First-principles data

Q: What does PET-MAD-S 1.6 (machine-learned potential) give for Ag substituting for Ir in IrPt7 [Cmmm] (1 in 4)?
A: The substitution energy is -0.26 eV.

Task: estimate the MACE-MPA-0 (machine-learned potential) result for a La atom occupying an Y lattice site (La_Y) in monoclinic NbO4Y [P21, #4] (1 out of 4).
Answer: substitution energy 0.37 eV

Q: What does PBE give for Br substituting for Te in InBTeF4 [F-43m] (1 in 4)?
A: The substitution energy is -1.44 eV.

Q: What does PBE+D3(BJ) give for a S atom occupying a Se lattice site (S_Se) (site 3 of 4) in monoclinic HfSe8Sn3 [P2/m, #10] (1 out of 16)?
A: The substitution energy is -0.21 eV.

Task: estimate the r2SCAN result for a Ru atom occupying a Ga lattice site (Ru_Ga) (site 1 of 4) in rhombohedral ordered In0.25Ga0.5Al0.25As [R3m, #160] (1 out of 12).
Answer: substitution energy 2.26 eV

Task: estimate the PBEsol result for a Cd atom occupying a Ga lattice site (Cd_Ga) (site 2 of 4) in monoclinic Ga6NP5 [Cm, #8] (1 out of 18).
Answer: substitution energy 0.94 eV

Q: What does PBE give for a Sc atom occupying a Ti lattice site (Sc_Ti) (site 1 of 2) in monoclinic ordered Ba0.5Sr0.5TiO3 [Cm, #8] (1 out of 6) (remark: doubtful: it includes the strain energy of another functional's geometry)?
A: The substitution energy is 1.14 eV.

Q: What does PW91 give for Te substituting for Se in HfSSe [P-6m2] (1 in 8) (remark: doubtful: it includes the strain energy of another functional's geometry)?
A: The substitution energy is 0.80 eV.

Task: estimate the PBEsol result for a C atom occupying a N lattice site (C_N) (next to 2 Hf and 4 Ti) in tetragonal ordered Hf0.5Ti0.5N [P4/mmm, #123] (1 out of 16).
Answer: substitution energy 1.60 eV

Q: What does r2SCAN give for Ca substituting for K in K2TaNbO6 [Fm-3m] (1 in 8) (remark: doubtful: the cell's symmetry or starting geometry may have kept it from a lower structure)?
A: The substitution energy is -2.01 eV.

Q: What does PBEsol give for a P atom occupying a Te lattice site (P_Te) in beta-SnTe (1 out of 16)?
A: The substitution energy is 0.86 eV.

Q: What does PET-MAD-S 1.6 (machine-learned potential) give for Ta substituting for Zr in HfZrN [Pmn21] (1 in 8)?
A: The substitution energy is 0.58 eV.

Q: What does PBEsol give for Br substituting for Te (site 1 of 3) in a sheet of Sb4S3Te3 (1 in 6)?
A: The substitution energy is -0.20 eV.

Q: What does PBEsol give for Ge substituting for Sb in Mg4InSb [R-3m] (1 in 4)?
A: The substitution energy is 0.13 eV.

Q: What does PBEsol give for a F atom occupying an O lattice site (F_O) in tetragonal O2Zr [P42/nmc, #137] (1 out of 16)?
A: The substitution energy is 1.62 eV.

Q: What does PBE+D3 give for Mg substituting for Li in LiBC [P63/mmc] (1 in 18) (remark: doubtful: it includes the strain energy of another functional's geometry)?
A: The substitution energy is 0.91 eV.

Task: estimate the PBE result for an In atom occupying a Ga lattice site (In_Ga) in rhombohedral CuGaO6Ti2 [R3, #146] (1 out of 4).
Answer: substitution energy 0.61 eV

Task: estimate the r2SCAN result for Al substituting for Cd in chalcopyrite CdSiAs2 [I-42d] (1 in 8).
Answer: substitution energy 0.54 eV

Task: estimate the rev-vdW-DF2 result for a Br atom occupying a Se lattice site (Br_Se) in hexagonal ordered W0.25Mo0.75Se0.5Te1.5 [P-6m2, #187] (1 out of 6).
Answer: substitution energy 0.73 eV

Q: What does MACE-MPA-0 (machine-learned potential) give for S substituting for Cl in Cs2TiCl6 [Fm-3m] (1 in 24)?
A: The substitution energy is 2.09 eV.

Q: What does r2SCAN give for a Pd atom occupying a Ru lattice site (Pd_Ru) in rhombohedral PtRu [R-3m, #166] (biaxially strained by +1% in the (0001) plane ({111} in cubic notation), substituted fraction 1/16) (remark: doubtful: it includes the strain energy of another functional's geometry)?
A: The substitution energy is -0.23 eV.

Task: estimate the PBEsol result for Cd substituting for Al (11-fold site) in Pt2Al3 [P-3m1] (under -0.8% of biaxial strain in the (0001) plane, 1 in 27) (remark: doubtful).
Answer: substitution energy 1.33 eV

Q: What does PBEsol give for a Pd atom occupying a Ti lattice site (Pd_Ti) in tetragonal ordered Hf0.5Ti0.5O2 [I-4m2, #119] (1 out of 5)?
A: The substitution energy is 8.99 eV.

Task: estimate the PBE result for a Si atom occupying a Ga lattice site (Si_Ga) (site 1 of 2) in tetragonal ordered Ga0.75Al0.25As [P-4m2, #115] (+1% biaxial strain in the (001) plane, 1/12 doping) (remark: doubtful: it includes the strain energy of another functional's geometry).
Answer: substitution energy 1.32 eV